Q: What does GW (G₀W₀@r2SCAN) give for CsSbCl6 (cesium hexachloroantimonate) (R-3, No. 148)?
A: The computed energy of the lowest unoccupied state relative to the highest occupied state is 4.817 eV.

Task: estimate the HSE06 result for a Ti_Ru center in TiSi2-type RuAl2 (substitution level 1/8) (remark: doubtful: the moment doesn't fit the electron count, so bands are partly filled on this k-mesh).
Answer: computed energy of the lowest unoccupied state relative to the highest occupied state 0.000 eV, total spin magnetic moment of the cell 3.25 μB and largest atomic spin magnetic moment 1.367 μB

Q: What does r2SCAN give for a Kr_i^{0} center in Sr2FeO3 (Immm, No. 71) (30-atom supercell)?
A: The computed energy of the lowest unoccupied state relative to the highest occupied state is 0.077 eV.

Task: estimate the PBEsol result for an As_Ga^{0} center in ordered In0.5Ga0.5As (Pmc21, No. 26) (32-atom supercell).
Answer: computed energy of the lowest unoccupied state relative to the highest occupied state 0.000 eV

Q: What does PBEsol give for a Vac_In^{0} center (site 4 of 5) in In5AlN6 (P3m1, No. 156) (36-atom supercell)?
A: The computed energy of the lowest unoccupied state relative to the highest occupied state is 0.000 eV.

Q: What does SOGGA11 give for Fe substituting for Cd in CdSiP2 (I-42d) (1 in 10)?
A: The computed energy of the lowest unoccupied state relative to the highest occupied state is 0.031 eV.

Task: estimate the HSE06 result for a Vac_Br^{0} center (site 2 of 2) in Tl2PdClBr3 (Amm2, No. 38) (28-atom supercell).
Answer: computed energy of the lowest unoccupied state relative to the highest occupied state 1.637 eV, total spin magnetic moment of the cell 1 μB and largest atomic spin magnetic moment 0.670 μB

Task: estimate the vdW-DF-cx result for Hf substituting for Ta in TaNb2VN4 (Pmm2) (1 in 4).
Answer: computed energy of the lowest unoccupied state relative to the highest occupied state 0.000 eV

Q: What does LC-ωPBE give for a Cd_V center in CaV2O6 (calcium metavanadate) (C2/m, No. 12) (substitution level 1/6)?
A: The computed energy of the lowest unoccupied state relative to the highest occupied state is 4.790 eV, the total spin magnetic moment of the cell is 3 μB and the largest atomic spin magnetic moment is 1.184 μB.

Task: estimate the r2SCAN+D3(BJ)-ATM result for ordered InP0.25As0.25Sb0.5 (I-42m, No. 121).
Answer: computed energy of the lowest unoccupied state relative to the highest occupied state 0.000 eV

Q: What does DD-r2SCANH give for a S_Br center in ordered FrCl0.25Br0.75 (Pm-3m, No. 221) (substitution level 1/12)?
A: The computed energy of the lowest unoccupied state relative to the highest occupied state is 4.349 eV, the total spin magnetic moment of the cell is 1 μB and the largest atomic spin magnetic moment is 0.512 μB.

Q: What does r2SCAN give for SnGe2C (P-6m2, No. 187)?
A: The computed energy of the lowest unoccupied state relative to the highest occupied state is 0.000 eV.

Q: What does HSE12s give for a Vac_As^{0} center (site 6 of 6) in In2Ga5As6Sb (Imm2, No. 44) (28-atom supercell)?
A: The computed energy of the lowest unoccupied state relative to the highest occupied state is 0.000 eV.

Q: What does r2SCAN give for a Mg_In center in ordered In0.5Al0.5BP2 (Pmm2, No. 25) (substitution level 1/4)?
A: The computed energy of the lowest unoccupied state relative to the highest occupied state is 0.000 eV.

Q: What does N12 give for a neutral Se-on-Ga antisite (site 6 of 7) in Ga7AlTe4Se4 (P3m1) (48-atom cell)?
A: The computed energy of the lowest unoccupied state relative to the highest occupied state is 0.000 eV.

Task: estimate the r2SCAN result for a H_i^{0} center in Li2PdBr6 (P-31m, No. 162) (27-atom supercell).
Answer: computed energy of the lowest unoccupied state relative to the highest occupied state 0.000 eV